DFT results

| Crystal | Symmetry | Theory | Result |
|---|---|---|---|
| RbTlTeSe4 | Cm | r2SCAN+rVV10 | electron effective mass at 19° from the normal to the bc plane 0.17 mₑ; me* at 19° from c 0.70 mₑ; b-axis electron effective mass 0.83 mₑ |
| calcium tin oxide | Cmcm, No. 63 | r2SCAN | electron effective mass along the a axis 0.30 mₑ; b-axis electron effective mass 0.37 mₑ; conduction-band effective mass along c 0.42 mₑ |
| Rb3VCl7 | P4/mbm | r2SCAN+U+rVV10 | electron mass m* in the basal (ab) plane 3.0 mₑ; conduction-band effective mass along c 1.1 mₑ |
| GaMnTlF₆ | P312, No. 149 | r2SCAN+U | electron mass m* in the basal (ab) plane 0.58 mₑ; conduction-band effective mass along c 0.53 mₑ |
| ZrGaLaO₅ | C2/c, No. 15 | r2SCAN | b-axis electron effective mass 0.55 mₑ; electron effective mass at 6° from the normal to the bc plane 0.72 mₑ; me* at 6° from c 0.78 mₑ |
| RbScPuBr6 | P-31c | r2SCAN+rVV10 | electron mass m* in the basal (ab) plane 10 mₑ; conduction-band effective mass along c 48 mₑ |
| C14H14CdCl2N2O | P-1 | r2SCAN+rVV10 | electron effective mass along a direction 24° from [011̄] 6.9 mₑ; electron effective mass along a direction 16° from [111] 19 mₑ; electron mass 20° off the a-axis 48 mₑ |
| InMgYS₄ | Imma, No. 74 | r2SCAN | electron effective mass along the a axis 0.21 mₑ; conduction-band effective mass along c 0.23 mₑ; b-axis electron effective mass 0.25 mₑ |
| CuLiO₂ | C2/m, No. 12 | r2SCAN | b-axis electron effective mass 0.61 mₑ; effective electron mass along c* 0.69 mₑ; electron effective mass along the a axis 7.3 mₑ |
| ReRb₂I₂Br₄ | I4/m, No. 87 | r2SCAN+rVV10 | electron mass m* in the basal (ab) plane 3.2 mₑ; conduction-band effective mass along c 6.6 mₑ |
| Gd6RuCl10 | P-1 | r2SCAN+rVV10 | electron effective mass along a direction 18° from [101̄] 11 mₑ; electron effective mass along a direction 12° from [11̄1] 16 mₑ; electron effective mass along a direction 11° from [111] 32 mₑ |
| Sr₂Mn₃H₂P₄O₁₆ | P2₁/c, No. 14 | r2SCAN+U | electron effective mass along a direction 9° from [101̄] 0.54 mₑ; effective electron mass m*e (⊥ to that direction) 0.52 mₑ |
| KB₄O₆F | Cc, No. 9 | r2SCAN | electron effective mass at 5° from c* 0.50 mₑ; b-axis electron effective mass 0.72 mₑ; electron mass 5° off the a-axis 0.77 mₑ |
| C7H6N4O2 | P21/c | r2SCAN+rVV10 | electron effective mass along the a axis 0.96 mₑ; b-axis electron effective mass 2.0 mₑ; effective electron mass along c* 7.9 mₑ |
| SnBa₃O₄ | Pmn2₁, No. 31 | r2SCAN | electron effective mass along the a axis 0.98 mₑ; conduction-band effective mass along c 1.2 mₑ; b-axis electron effective mass 1.4 mₑ |
| AcNiLiF₆ | P312, No. 149 | r2SCAN+U | electron mass m* in the basal (ab) plane 36 mₑ; conduction-band effective mass along c 14 mₑ |
| yttrium(III) sulfate | C2/c, No. 15 | r2SCAN | electron effective mass at 27° from the normal to the bc plane 4.8 mₑ; me* at 27° from c 5.6 mₑ; b-axis electron effective mass 9.9 mₑ |
| C₁₃H₂₀O₂ | Cc, No. 9 | r2SCAN+rVV10 | me* at 2° from c 3.2 mₑ; b-axis electron effective mass 17 mₑ; electron effective mass at 2° from the normal to the bc plane 47 mₑ |
| MnSr₂As₂ | Cmc2₁, No. 36 | r2SCAN+rVV10 | electron effective mass along the a axis 0.30 mₑ; conduction-band effective mass along c 0.95 mₑ; b-axis electron effective mass 1.0 mₑ |
| Li3In2(PO4)3 | R-3 | r2SCAN | electron mass m* in the basal (ab) plane 0.59 mₑ; conduction-band effective mass along c 0.56 mₑ |
| PbSrSiS₄ | P2₁/m, No. 11 | r2SCAN+rVV10 | electron mass 6° off the a-axis 0.29 mₑ; b-axis electron effective mass 0.64 mₑ; electron effective mass at 6° from c* 1.1 mₑ |
| Rb₂GeOSeS | C2/m, No. 12 | r2SCAN+rVV10 | me* at 13° from c 0.29 mₑ; electron effective mass at 13° from the normal to the bc plane 0.43 mₑ; b-axis electron effective mass 0.67 mₑ |
| MgFr₂Se₂ | Ibam, No. 72 | r2SCAN+rVV10 | conduction-band effective mass along c 0.23 mₑ; electron effective mass along the a axis 0.23 mₑ; b-axis electron effective mass 0.24 mₑ |
| HgCs₃Br₅ | Pnma, No. 62 | r2SCAN+rVV10 | b-axis electron effective mass 0.50 mₑ; electron effective mass along the a axis 0.78 mₑ; conduction-band effective mass along c 0.85 mₑ |
| K₂Mn(SeO₄)₂·2H₂O | P1̄, No. 2 | r2SCAN+U | electron mass 4° off the a-axis 0.52 mₑ; electron effective mass along a direction 17° from [011] 0.56 mₑ; electron effective mass along a direction 5° from [011̄] 0.69 mₑ |
| C₂₂H₁₈Cl₂N₂Pd | P1̄, No. 2 | r2SCAN+rVV10 | electron effective mass along a direction 3° from [11̄0] 7.8 mₑ; electron effective mass along a direction 10° from [101] 20 mₑ; electron effective mass along a direction 9° from [111̄] 31 mₑ |
| LaAgSe₂O₈ | P1̄, No. 2 | r2SCAN | electron effective mass at 27° from the normal to the bc plane 0.49 mₑ; effective electron mass along a direction 30° from [010] 0.52 mₑ; electron effective mass at 18° from c* 0.55 mₑ |
| RbTaV2O8 | Pnma | r2SCAN | b-axis electron effective mass 1.4 mₑ; conduction-band effective mass along c 3.7 mₑ; electron effective mass along the a axis 17 mₑ |
| VCrI₄ | P1̄, No. 2 | r2SCAN+U+rVV10 | electron effective mass along the a axis 3.9 mₑ; electron effective mass along a direction 22° from [011̄] 40 mₑ |
| sodium germanide | P2₁/c, No. 14 | r2SCAN | electron effective mass along a direction 6° from [101] 0.21 mₑ; b-axis electron effective mass 0.34 mₑ; electron effective mass along a direction 4° from [101̄] 0.55 mₑ |
| Bi₂CaS₄ | Cmcm, No. 63 | r2SCAN+rVV10 | electron effective mass along the a axis 0.16 mₑ; b-axis electron effective mass 0.31 mₑ; conduction-band effective mass along c 1.3 mₑ |
| Pd₂PaLiAs₂ | P3̄m1, No. 164 | r2SCAN | electron mass m* in the basal (ab) plane 6.6 mₑ; conduction-band effective mass along c 0.79 mₑ |